First-principles data

Q: What does r2SCAN+rVV10//rev-vdW-DF2 give for the reaction CH3CH(CH3)NC(CH3)(O)NCH(CH3)CH3* → iPr-amd* + O* on Co(0001) (iPr-amd: N,N'-diisopropylacetamidinate) (remark: the same calculation in rev-vdW-DF2 missed its lab check)?
A: The activation barrier from the adsorbed reactant is 0.55 eV.

Task: estimate the harmonic transition-state theory on optB88-vdW//rev-vdW-DF2 result for the reaction SiI* → I* + Si* on Ni/Si-terminated NiSi(010) (axes b < a < c) (remark: the same calculation in rev-vdW-DF2 missed its lab check on barriers; the saddle is mainly another motion than the bond's breaking).
Answer: log10 of the forward rate constant in s⁻¹ (200 °C) 9.1, log10 of the forward rate constant in s⁻¹ (300 °C) 9.7, log10 of the forward rate constant in s⁻¹ (400 °C) 10.1 and log10 of the backward rate constant in s⁻¹ (300 °C, per site at unit coverages) 8.7

Task: estimate the r2SCAN result for the twin boundary on (32-54) in WC-type MoP (remark: not checked against measurements).
Answer: work of separation 2.67 J/m²

Q: What does scalar-relativistic r2SCAN give for a pair of neutral Y and Sn atoms in vacuum (lowest electronic state found, spin-unrestricted)?
A: The net number of unpaired spins (0.7 Å apart) is 3, the net number of unpaired spins (0.8 Å apart) is 1, the net number of unpaired spins (0.9 Å apart) is 1, the net number of unpaired spins (1 Å apart) is 1, the net number of unpaired spins (1.1 Å apart) is 1 and the net number of unpaired spins (1.2 Å apart) is 1.

Task: estimate the rev-vdW-DF2 result for flake-C13 adsorbed on Rh(111) (flake-C13: three fused rings of six bare carbon atoms, around one that they share).
Answer: shortest bond from adsorbate C to surface Rh 1.96 Å and longest C-C bond length within the adsorbate 1.48 Å

Q: What does harmonic transition-state theory on RPBE//rev-vdW-DF2 give for the reaction Si(CH3)3(N(C(CH3)(NCH(CH3)2))(CH(CH3)2))* → iPr-amd* + Si(CH3)3* on Cu(111) (iPr-amd: N,N'-diisopropylacetamidinate) (remark: the surface itself rearranges)?
A: The log10 of the backward rate constant in s⁻¹ (300 °C, per site at unit coverages) is -7.5 and the log10 of the reaction probability per collision from the gas (300 °C) is -35.3.

Q: What does HSE06 on r2SCAN geometries give for an O atom (neighbours Ga at 1.91 Å (which has 4 O), In at 2.10 Å (6 O), In at 2.11 Å (5 O); 2.44 Å from the defect) at an O vacancy holding one H (charge -1; as H on metal; the missing O was bonded to 2 In and 2 Ga; nearest metals Ga at 2.0 Å, In at 2.1 Å, In at 2.2 Å, Ga at 2.2 Å and In at 3.5 Å) in amorphous InGaZnO_x (In/Ga/Zn molar ratio 3/2/1) (remark: such values missed their lab check; a learned potential made the glass; metals trap two of the electrons, and in HSE06 such forms are almost never as stable as charge +1)?
A: The quadrupole coupling C_Q of ¹⁷O is 2.84 MHz and the field-gradient asymmetry η is 0.84.

Q: What does RPBE give for regular network Hf-O bond near the interface of a-InGa3Zn2O8 with an a-HfO2 overlayer (3.0 Å into the amorphous HfO2 from interface 1, total charge 0, reaction: Hf-O + H2O → Hf-OH + H-O) (remark: one path at one site in one model; may include a change elsewhere in the stack; the products have a lower arrangement; not checked against measurements)?
A: The energy of the final state relative to the neutral site alone and H2O in the gas is 1.56 eV.

Task: estimate the r2SCAN+rVV10 result for free-standing 1T-SnS2 monolayer with Ga at the Sn site (remark: not checked against measurements).
Answer: formation energy when neutral (from solid Ga and α-Sn) 1.17 eV

Task: estimate the B3LYP-D4/C-PCM with no outer waters result for aqueous-phase [In(C7H6N2)(OH)(H2O)4]2+ (octahedral, singlet, ligand bound by 1 ring N, protonated at ring N; ligand, in any protonation state: benzimidazole).
Answer: O-H bond length of the most positive H 0.972 Å, zero-point energy 609.3 kJ/mol and coordination number of In 6

Task: estimate the r2SCAN ΔSCF on r2SCAN+rVV10 geometries result for a Hf atom (in Cl2H3HfN2; bonded to 2 N and 2 Cl, and to 4 N of the surface) of the adsorbed product of the step N-HfCl3* + N2H4 → N-HfCl2(NHNH2)* + HCl (earlier: HfCl4 binds at N-H and loses Cl as HCl) on β-Si3N4(0001) slab terminated by 6.0 NH2 and 6.0 NH per square nanometer of surface (coverage 0.67 per nm²) (remark: its lab check passed, but had no case like this; its calibration, in a metal, may not carry over; the product may have lower forms; less sure for a transition metal in a compound).
Answer: core-level Hf 4f7/2 binding energy (from the vacuum level of the adsorbate-free surface, calibrated to one measured line) 19.99 eV

Task: estimate the rev-vdW-DF2//r2SCAN+rVV10 result for Cl-covered Al(111) at a coverage of 3.6 Cl atoms/nm², starting from the clean surface (0.83 nm² cell) (remark: a rebuilt layer, which a real surface needn't reach; r2SCAN+rVV10 missed its lab check on level shifts).
Answer: work function 5.09 eV and change in work function from the unmodified surface 0.85 eV

Q: What does r2SCAN on r2SCAN+rVV10 geometries give for the adsorbed product of the step Si-H* + HfCl4 → Si-HfCl3* + HCl on Si(110), with one H on each top Si atom (coverage 0.80 per nm²) (remark: the product may have lower forms)?
A: The shift of the vacuum level by the adsorbate (relative to the adsorbate-free surface) is 0.18 eV.

Q: What does rev-vdW-DF2 give for an ordered monolayer of the phosphonic acid C11H26NO3P (R-PO(OH)2 → RPO3H* + H*, R = 11-aminoundecyl, H* on a surface anion) on unfunctionalized Cu2O(111) (4.84 molecules per nm², 3 per cell) (remark: not checked against measurements; a non-stoichiometric surface may be more stable; not every molecule is bonded to the surface; protons moved, so the layer isn't quite the equation's product; includes a rearrangement of the surface)?
A: The reaction energy per molecule (from the uncoated surface and the gas, negative if favourable) is -2.87 eV and the reaction energy per area (from the uncoated surface and the gas, negative if favourable) is -13.9 eV/nm².

Q: What does PBEsol give for CaCu4In (F-43m)?
A: The lattice constant a is 7.1372 Å.

Task: estimate the scalar-relativistic r2SCAN result for a pair of neutral Ca and Pd atoms in vacuum (lowest electronic state found, positive if the Pd end is positive).
Answer: dipole moment (0.6 Å apart) -2.84 D, dipole moment (0.7 Å apart) -0.69 D, dipole moment (0.8 Å apart) -0.80 D, dipole moment (0.9 Å apart) -1.98 D, dipole moment (1 Å apart) -3.19 D and dipole moment (1.1 Å apart) -4.18 D

Q: What does HSE06 give for free-standing 2H-MoSe2 monolayer with an Co interstitial inside the layer (remark: the same atoms are lower as another defect; not checked against measurements)?
A: The binding energy of the free neutral atom to the sheet (positive if bound) is 0.08 eV.

Task: estimate the PBE0-D3(BJ) result for gaseous Al(iPr-amd)Cl2 (iPr-amd: N,N'-diisopropylacetamidinate).
Answer: Al-N distance (centre to ligand) 1.893 Å, Al-Cl distance (centre to ligand) 2.111 Å, intrinsic atomic orbital charge on the central Al 1.05 e and Bader charge on the central Al 2.46 e

Q: What does r2SCAN with HSE06 band edges give for phosphorus replacing oxygen in cubic Y2O3 (in the growth that favours it most, with chemical potentials relative to the elements of -0.07 eV for P and -4.01 eV for O) (remark: not checked against measurements)?
A: The formation energy with Fermi level at valence band top (charge +2) is -1.92 eV, the formation energy with Fermi level at valence band top (charge +1) is 0.01 eV, the formation energy with Fermi level at valence band top (charge 0) is 3.60 eV, the formation energy with Fermi level at valence band top (charge -1) is 6.83 eV and the formation energy with Fermi level in mid gap is 2.84 eV.

Q: What does rev-vdW-DF2 give for the reaction 3 Rh(CH2CHCH2)3(g) + 8 SiH3Cl(g) → Rh3Si4(s) + 9 CH3CHCH2(g) + 4 SiCl2(g) + 15/2 H2(g) (remark: this method missed its lab check, putting depositions too far uphill)?
A: The electronic reaction energy is -6.22 eV, the reaction free energy with each gas at 1 bar (200 °C) is -13.01 eV, the reaction free energy with each gas at 1 bar (300 °C) is -14.43 eV and the reaction free energy with each gas at 1 bar (400 °C) is -15.84 eV.

Q: What does optB88-vdW//r2SCAN+rVV10 give for PCl3 adsorbed on amorphous Si2N2O slab bearing NH2 (1.7 nm⁻²), OH (3.4 nm⁻²) and NH (3.4 nm⁻²) (1.18 nm² cell) (remark: not checked against measurements; one patch of a glass that a learned potential made; the slab has a lower form)?
A: The molecular adsorption energy (negative if bound) is -0.67 eV.

Q: What does r2SCAN give for an O atom (bonded to 3 In; 3.11 Å from the defect) at an O vacancy holding one H (charge -1; as H on metal; the missing O was bonded to 3 In; nearest metals In at 1.4 Å, In at 1.9 Å, In at 2.3 Å, In at 3.1 Å and In at 3.8 Å) in In2O3 in the amorphous state (remark: such values missed their lab check; a learned potential made the glass; metals trap two of the electrons, and in HSE06 such forms are almost never as stable as charge +1)?
A: The quadrupole coupling C_Q of ¹⁷O is 5.22 MHz and the field-gradient asymmetry η is 0.48.

Task: estimate the rev-vdW-DF2 result for Al(C2H5)3Cl surface species on an Al3Ti(110) slab with aluminum termination (remark: this method missed its lab check).
Answer: formation energy (against Al(s), CH4(g), HCl(g) and H2(g)) 1.96 eV

Task: estimate the harmonic transition-state theory on RPBE//rev-vdW-DF2 result for the reaction Pt(cyclo[CCHCHCHCH])(CH3)3* → Pt(CH3)3* + cyclo[CCHCHCHCH]* on Si-terminated PtSi(011) (axes b < a < c).
Answer: log10 of the forward rate constant in s⁻¹ (200 °C) 6.0, log10 of the forward rate constant in s⁻¹ (300 °C) 7.4, log10 of the forward rate constant in s⁻¹ (400 °C) 8.3 and log10 of the backward rate constant in s⁻¹ (300 °C, per site at unit coverages) -1.6